First-principles data

| Compound | Space group | System | Functional | Remark | Calculated band gap [eV] |
|---|---|---|---|---|---|
| Bi2Te2Se | - | 2D form, two layers, parallel, Te over Te | hybrid DFT (HSE06) | - | 1.10 |
| In3NPAs | P3m1 | - | hybrid DFT (HSE06) | - | 0.00 |
| MoWGe2Si2 | P4mm | 1 + 1 superlattice | AM05 | - | 0.00 |
| Hf2GeSiO8 | Cmmm | - | GW (G0W0@PBE) | - | 3.40 |
| Pb2ZrTiO6 | P4mm | 1 + 1 superlattice | mBJ+SOC | - | 2.48 |
| WSeTe | - | 2D form, two layers, parallel, Te over a hollow | DFT (LDA) | - | 0.92 |
| Ga2SeS | - | sheet, two layers, parallel, S over Se | HSE06@PBE | - | 2.67 |
| RbKNb2O6 | P4mm | 1 + 1 superlattice | HSE06@PBE | - | 3.58 |
| PtSe2 | - | 2D form, two layers, turned 180°, Se over Se | PBE+D3(BJ) | - | 0.86 |
| Hg2MgZnSe2Te2 | Pmm2 | 1 + 1 superlattice | hybrid DFT (HSE06) | - | 0.83 |
| LuTlPI | - | sheet, two layers, parallel, Tl over Lu | vdW-DF-cx | - | 1.24 |
| InGaTe2 | - | 2D form | PBEsol+D4 | - | 1.34 |
| CdHgO2 | P4/mmm | 1 + 1 superlattice | DFT (r2SCAN) | - | 0.00 |
| InGaAl4P2As4 | Pmm2 | 2 + 2 superlattice | PBE0@PBE | doubtful: differences from other cells or methods may come from unequal k-meshes, smearings or other settings | 2.83 |
| SnSi3 | P3m1 | - | MS2 | - | 0.33 |
| InGaAsBi | Pmm2 | - | DFT (PBE) | - | 0.00 |